DFT results

Calculations on Sn₃Ge₂ (P4/mbm, tetragonal) (-0.5% uniaxial strain along [110]) with r2SCAN (remark: doubtful) yield a distance from germanium to the furthest atom in its first coordination sphere of 3.291 Å. With LDA, we obtain for BiPS4 (I-4) a Debye temperature (elastic) of 168.7 K. With PBEsol, we obtain for ThGa2 (P6/mmm) (+0.75% biaxial strain in the (0001) plane) a strain perpendicular to the (0001) plane of -0.782 %. With HSE06@PBE, we obtain for GeSi5N8 (Pm) (+2.4% uniaxial strain along [001]) a calculated smallest valence-to-conduction band gap at the same k-point of 5.566 eV. With PET-MAD-S 1.6 (machine-learned potential), we obtain for LiBiBr6 (R-3) an E_f of -0.8 eV atom⁻¹. Calculations on PtRu₃ (Pm3̄m, cubic) with PET-OMAD-S (machine-learned potential) yield a GH of 201.5 GPa, a Young's modulus E in the Hill approximation of 496.7 GPa, an elastic stiffness c11 of 540.0 GPa, an elastic stiffness c12 of 194.1 GPa, an elastic stiffness c44 of 223.2 GPa and a Poisson's ratio νH in the Hill approximation of 0.232. With PET-OMat-S (machine-learned potential), we obtain for CaBaNI (Pmm2, orthorhombic) (remark: without LO-TO splitting) a highest-frequency Γ mode without LO–TO splitting of 399 1/cm. With TPSS, we obtain for GeSiO4 (P-421m) a volume of 9 Å³ per atom. Calculations on HfPtS4 (C2/m) with r2SCAN+rVV10 yield an E_f of -1.1 eV atom⁻¹. Calculations on BaCdN2C2S2Cl2 (Pm) (on the lattice of BaPbN2C2S2Cl2) with PBEsol yield a mean nearest-neighbor separation of 1.875 Å and a mean bond length between the Cd site and its 11 nearest neighbours of 3.064 Å. With GW (G0W0 from PBE), we obtain for CuAu-ordered GaAlAs₂ (-0.5% uniaxial strain along [100]) a calculated band gap of 1.8 eV. With GFN1-xTB (tight binding), we obtain for Mo₂W₂S₃Se₅ (P3m1, trigonal) a calculated smallest valence-to-conduction band gap at the same k-point of 0.728 eV. With PET-OMAD-S (machine-learned potential), we obtain for Ga₂ScYN₄ (Cm, monoclinic) a volume of 11 Å³ per atom. With PBE0, we obtain for 4H-silicon (P6₃/mmc, hexagonal) a calculated smallest valence-to-conduction band gap at the same k-point of 2.798 eV. As measured, Si (phase not stated) has a smallest direct gap of 3.4 eV (4.2 K, at Γ point). Calculations on Na₂Cl₃ (R3̄c, rhombohedral) with PBEsol yield a volume of 24 Å³ per atom. Calculations on Zn3O2S (Imm2) (at 3 GPa) with PBE yield a CBM effective mass of 0.13 m0. Calculations on AlGa5P6 (Cm) (+2% biaxial strain in the (100) plane) with GFN1-xTB (tight binding) yield a volume of 23 Å³ per atom. Calculations on NaCl-type lanthanum arsenide (-2.4% biaxial strain in the (001) plane) with PBE+D3(BJ) yield an E_strained − E_unstrained of 21.30 meV per atom and an avg. in-plane stress (+ = tension) of -5.245 GPa. With PBEsol, we obtain for SnSiO₄ (P2₁, monoclinic) an E_f of -2.1 eV atom⁻¹. With HSE06, we obtain for cubic VCaO₃ (Pm3̄m, cubic) (remark: doubtful) a net spin moment of 0.2 μB per atom. With CHGNet 0.3.0 (machine-learned potential), we obtain for a sheet of Ge2SSe (+1% uniaxial strain along a shortest lattice vector) (remark: doubtful: it relaxed to a cell whose proportions differ from the given one's by over 8%) a softest optical mode frequency at q = 0 (negative if unstable) of 52.31 1/cm. With SevenNet-l3i5 (machine-learned potential), we obtain for NbWCSi (R3m, rhombohedral) (remark: without LO-TO splitting) a highest-frequency Γ mode without LO–TO splitting of 573 1/cm. With PBE, we obtain for SnY₂ZnS₆ (P6̄m2, hexagonal) a crystallographic density Dx of 3.798 g cm⁻³, a mean nearest-neighbor separation of 2.525 Å, a lattice constant a of 4.360 Å, a unit-cell edge length c of 14.72 Å and a mean bond length between the Zn site and its 5 nearest neighbours of 2.490 Å. With LDA, we obtain for Lu2MnAlO6 (P4/mmm) (on the lattice of La2MnAlO6) a spin polarisation in the vicinity of the Fermi level of -66.79 %. With r2SCAN, we obtain for AlGaIn₄As₆ (Cm, monoclinic) (at 4 GPa) a calculated band gap of 0.8 eV. Calculations on RbMnTe2 (I-4m2) with PET-OMat-S (machine-learned potential) yield a volume of 35 Å³ per atom. Calculations on Sn₆Ge₃Si (R3m, rhombohedral) (+0.8% biaxial strain in the (0001) plane) with MACE-MPA-0 (machine-learned potential) yield a volume of 30 Å³ per atom. With HSE06@PBE, we obtain for LaTaO₄ (lanthanum tantalate) (P4̄m2, tetragonal) (on the lattice of LuTaO4) a calculated smallest valence-to-conduction band gap at the same k-point of 3.450 eV. Calculations on VMoN₂ (Pmm2, orthorhombic) with PBE yield a volume of 9 Å³ per atom. Calculations on TiWTaN₃ (Cm, monoclinic) (+1% uniaxial strain along [010]) with CHGNet 0.3.0 (machine-learned potential) yield a volume of 10 Å³ per atom. With optB88-vdW, we obtain for IrWO₄ (Cmmm, orthorhombic) (-2.4% uniaxial strain along [010]) a density of states within about 0.2 eV of the Fermi energy of 0.317 states/eV per atom, an E_strained − E_unstrained of 8.124 meV per atom and an axial stress under uniaxial loading (tensile positive) of -9.315 GPa. With PBEsol, we obtain for AlIn₂PSb₂ (Cm, monoclinic) an E_f of -0.1 eV atom⁻¹.